crystal, system, theory, remark, result
BCl3 on hydroxylated rutile SnO2 (110) with 4.7 on-top OH and 4.7 bridging OH groups per nm², "coverage 0.78 per nm², intact", r2SCAN+rVV10, -, "shortest bond from adsorbate B to surface O 1.47 Å; shortest hydrogen bond (O-H···Cl, from the surface's H to the acceptor) 2.06 Å; largest change in B-Cl bond length on adsorption 0.171 Å"
BI3 adsorbed on α-cristobalite SiO2(101) with 4.9 single silanols per nm², "coverage 0.61 per nm², intact", r2SCAN+rVV10, -, "shortest bond from adsorbate B to surface O 1.52 Å; shortest hydrogen bond (O-H···I, from the surface's H to the acceptor) 2.71 Å; largest change in B-I bond length on adsorption 0.149 Å"
BH3 adsorbed on amorphous Al2O3 with 7.2 OH per nm², "coverage 0.90 per nm², intact", r2SCAN+rVV10, "one small patch, and a learned potential made the glass; the surface is metastable, as it has a lower form; a bond of the surface opens", shortest bond from adsorbate B to surface O 1.58 Å; largest change in B-H bond length on adsorption 0.045 Å
"BF3 on a (2×1)-O overlayer at threefold hollows on W(110), θ_O = 1/2 ML", "coverage 0.88 per nm², intact", vdW-DF2, -, shortest bond from adsorbate B to surface O 1.57 Å